## BiSbS3 (space group P21/m), sheet, 2 layers
LDA results
ionization energy: 5.89 eV

## tantalum sulfide (TaS2), neutral Ta-site vacancy (VTa) in a sheet, sulfur-rich, 36 atoms/cell
PBEsol results
remark: doubtful
E_f: 0.85 eV

## (11-20)-oriented ordered GaP0.5Sb0.5 surface (space group R3m, #160), 6.2-Å-thick slab
PBE results
electron affinity: 4.73 eV

## C1 Cd1 O3 (space group Pnma, #62)
r2SCAN results
remark: doubtful
hole conductivity effective mass (directional harmonic mean): 2.834 m₀